Crystal, Symmetry, System, Functional, Result
TiPt3Al5, Imm2, +3% uniaxial strain along [100], PET-OMAD-S (machine-learned potential), V/N 17.5 Å³/atom
Cd₂Ge₃, "C2/m, No. 12", -, DFT-r2SCAN, DOS within ~0.2 eV of EF 0.449 states/eV per atom